Computed values

SrMgBr4 (P2/m); r²SCAN+SOC; hole-band spin splitting 0.00 meV; spin-splitting coefficient α_VB 0.00 eV Å; conduction band spin-splitting energy 0.00 meV; spin-splitting parameter α of the conduction band 0.00 eV Å
Np2SnF11 (Ibam); r²SCAN+U; magnitude of the spin contribution to the neptunium magnetic moment in the presence of SOC 2.83 μ_B; total spin mag. moment incl. SO coupling 6.73 μB per formula unit